Task: estimate the Ziman's formula (on r2SCAN's electron-phonon coupling, with PBEsol's spin-orbit correction) result for B4 Re1 Tc1 (Pmm2).
Answer: d ln ρe-ph/dT at T = 300 K (r2SCAN, SOC-corrected where applicable) 0.410 % per K

Q: What does an optimally tuned hybrid (PBE-based) give for Ge1 O4 Ti1 (Cmmm)?
A: The tuned short-range exact-exchange admixture is 24.5 % and the spread of the WF selected for tuning is 0.91 Å².

Q: What does r2SCAN+U give for F6 Mg1 Mn1 Na2 (R3) (remark: the magnetic order is undecided)?
A: The net spin moment is 0.5 μB/atom.

Task: estimate the r2SCAN+U result for CrVF4 (C2/m) (remark: the magnetic order is undecided).
Answer: maximum local magnetic moment 3.13 Bohr magnetons, spontaneous magnetization 1.07 T and E(lowest non-FM order) − E(FM) 0.0 meV per magnetic atom

Q: What does r2SCAN+U give for TiW18O38 (P3)?
A: The net spin moment is 0.0 μB/atom.

Q: What does HSE give for Ga2SbSe2 (R-3m)?
A: The calculated minimum direct band gap is 0.31 eV.

Task: estimate the r2SCAN, at 300 K with vibrations result for N5 Th4 Y1 (R3̄m).
Answer: vibrationally corrected r²SCAN volume at 300 K 16.93 Å³/atom

Task: estimate the rev-vdW-DF2 result for As2 P4 Si4 W1 (P6̄m2).
Answer: cell volume per atom 20 Å³/atom

Q: What does r²SCAN give for K6 O6 Rb6 W1 (R3̄)?
A: The K0 is 4 GPa.

Task: estimate the r2SCAN0 result for As3 Ba4 O12 Rb1 (P6₃).
Answer: calculated band gap Eg 6.1 eV

Task: estimate the r²SCAN result for MgZn3 (Pm-3m).
Answer: net spin moment 0.0 μB/atom

Task: estimate the r2SCAN+U result for B2 Cr1 O6 Sc1 (R3̄).
Answer: K0 194 GPa

Q: What does a learned potential, on a structure that the potential relaxed and DFT didn't give for Ag1 Cd2 Te4 Tl1 (Pmn2₁)?
A: The mean atomic volume of the structure optimised with a machine-learned potential and not with DFT is 33.77 Å³/atom, the ΔEf with both energy and relaxation from an ML potential instead of DFT is -0.310 eV per atom and the ΔE_MLIP vs. competing phases (MLIP-relaxed, not DFT-relaxed) is 29 meV atom⁻¹.

Q: What does r²SCAN give for Ag4 Ba1 Ca1 (P6/mmm)?
A: The cell volume per atom is 26 Å³/atom.

Q: What does r2SCAN+rVV10 give for As1 Ho3 S1 Se1 (C2/m)?
A: The transparency bandwidth above the lowest plasmon energy is 0.10 eV, the hyperbolic window width ΔE is 0.00 eV, the CIELAB chroma is 48, the L* is 46, the CIELAB red–green component is 48 and the b* (yellowness/blueness) is -3.

Task: estimate the rev-vdW-DF2 result for boron monosulfide (C2/m).
Answer: net spin moment 0.0 μB/atom